| Crystal | Space group | Functional | Remark | Calculated bandgap [eV] |
|---|---|---|---|---|
| Cu₃AuGe | Cmcm, No. 63 | r2SCAN | - | 0.00 |
| U₂AsON | P3m1, No. 156 | r2SCAN | - | 0.00 |
| K2ErBiTe4 | P2/m | HSE06 | 4f levels left out | 2.23 |
| Th3Tl5 | Cmcm | r2SCAN | - | 0.00 |